DFT results

Task: estimate the rev-vdW-DF2 result for the surface reaction Si3H8* + F* ⟶ SiH3SiH2SiH2* + HF* on the Si/Ti-terminated Ti5Si3(0001) slab (remark: not checked against measurements; the program warned about an electronic state; an adsorbate has partly split).
Answer: surface reaction energy ΔE, each adsorbate in its own cell 1.43 eV

Task: estimate the r²SCAN+rVV10 result for the etch step (*Ge)2GeCl2 → the surface without it + GeCl2(g) (GeCl2 leaving; once the site has reacted with 1 HCl) on germanium (100) surface in the 2×1 reconstruction with one hydrogen atom at each end of every dimer (1.28 nm² surface cell) (remark: not checked against measurements).
Answer: ΔE (adsorbed products, before desorption) 2.00 eV

Q: What does r²SCAN+rVV10//rev-vdW-DF2 give for the bond scission of adsorbed CH3CNCH3 that gives CH3N* and CH3C* on the Al-terminated (100) surface of NiAl (remark: not checked against measurements)?
A: The surface reaction energy ΔE, each adsorbate in its own cell is 0.11 eV.

Task: estimate the RPBE//r²SCAN+rVV10 result for the etch step (*Si)2SiBr2 + H(g) → (*Si)SiHBr2 + *Si• (H• breaking the Si-Si back bond; once the site has reacted with 1 Br2) on silicon (100)-(2×1) with a single bromine on each dimer atom (1.18 nm² surface cell) (remark: not checked against measurements; includes the strain of a crowded layer; one ligand starts as a bridge to another atom; other bonds change too).
Answer: product energy relative to the isolated reactants, at the most favourable site found -2.11 eV